Simulation summary

Within r2SCAN+rVV10, V_Zn[0] in Zn4TeSe3 in R3m (3a site (0, 0, 0), Zn-rich conditions) is found to have a defect formation energy of 1.7 eV.
Within DFT-r2SCAN, V_Sn[0] in SnMgAg2S4 in I-4 (μ_Sn at the Sn-rich limit) is found to have a defect formation energy of 4.5 eV.
V_Sn[0] in β-tin (μ_Sn at the Sn-rich limit) was studied in DFT-r2SCAN, where its defect formation energy equals 0.7 eV. Experiment gives Sn (I41/amd) a vacancy formation energy of 0.5 eV (average of experimental values).
Within DFT-r2SCAN, V_Nb[0] in Nb2Ca4O9 in P21/c (Wyckoff position 4e at (0.18, 0.51, 0.34), Nb-rich limit) is found to have a defect formation energy of 14.4 eV.